DFT results

When BaSi4O9 in P-6c2 is calculated with SevenNet-l3i5 (machine-learned potential), the shear modulus (Hill average) is 73.37 GPa, the Young's modulus (Hill average) is 186.7 GPa, the elastic constant C11 is 223.5 GPa, the elastic constant C12 is 75.38 GPa, the elastic constant C13 is 89.02 GPa and the elastic constant C33 is 287.8 GPa.